DFT results

In3AlAs4 [P-43m], interstitial W, an ordered alloy
functional: HSE06
remark: a lower state may be missing; this method missed its lab check on levels
zero-phonon line (ZPL) for electron capture at q = +3: 0.60 eV
dFC (electron capture, initial charge state +3): 0.38 eV

B at the coincidence interface of Ru(0001) with β-Si3N4(0001), one solute atom per 1.58 nm², matched at 25:3 surface cells, rotated by 30°, Si3N4 strained by 2.6% and 2.6%
functional: r2SCAN
remark: not checked against measurements; an idealized interface, with no sites tried inside the Si3N4
E_seg,min (from a bulk Ru interstitial site, negative if bound): -1.84 eV

NiSi [Pnma], (201) surface, outer planes as cut: Si/Ni/Si/Ni at depths of 0.0/0.4/0.5/0.6 Å, axes: 5.2 × 3.4 × 5.6 Å
functional: rev-vdW-DF2
remark: not checked against measurements
work function Φ: 4.94 eV
experimental value: NiSi (Pnma): work function = 4.82 eV

SrTiO3 in the perovskite structure with 3 La and 3 Al substituting for Sr and Ti, respectively, per 8 f.u., one quasi-random atomic arrangement, lattice vectors frozen at their stress-free values, symmetry P1, pseudo-cubic axes a, b, c from shortest to longest, one domain at 0 K
functional: r2SCAN+rVV10 with PBEsol's Born charges and ε∞
remark: this method missed its lab check; omits the quantum motion that keeps real SrTiO3 non-polar
dielectric constant along b between fields of ±1 MV/cm: 91.8
field-induced polarization at 1 MV/cm along the b axis, for the stiffer field polarity: 7.82 μC/cm2
energy storage density at 1 MV/cm along b, in the stiffer direction: 3.55 J/cm³
field-induced polarization at 1 MV/cm along b in the softer sense: 8.25 μC/cm2
energy storage density at 1 MV/cm along b, in the softer direction: 3.75 J/cm³

gas-phase dissociative ionization e⁻ + AlH(iPr) → Al(iPr) + H⁺ + 2 e⁻
functional: B2GP-PLYP-D3(BJ)//ωB97X-D3(BJ)
remark: not checked against measurements
minimum energy thermochemically required for the reaction at 0 K: 15.55 eV

gaseous MoCpCl, name: chloro(cyclopentadienyl)molybdenum
functional: binary-encounter-Bethe (BEB) theory on Hartree-Fock orbitals with an ωB97M-V threshold
remark: not checked against measurements; Hartree-Fock's electronic state may differ from DFT's
maximum total EI cross section: 18.9 Å²
peak position of the electron-impact ionization cross section: 72 eV

a Ga vacancy with added 3 H near the interface of amorphous Al2O3 on amorphous InGaZnO4, 0.4 Å into the amorphous InGaZnO4 from interface 1
functional: HISS
remark: one site in one model; includes a wider rearrangement of the stack; the same calculation in HSE06 missed its lab check
trap energy ET − EV for the +4/0 transition, with respect to the a-InGaZnO4 valence band: 1.83 eV

cleavage of the RuO–OH bond in gas-phase RuO(OH)
functional: B2GP-PLYP-D3(BJ)//ωB97X-D3(BJ)
remark: not checked against measurements; a ground state's spin is unsure
bond dissociation energy at 0 K: 3.84 eV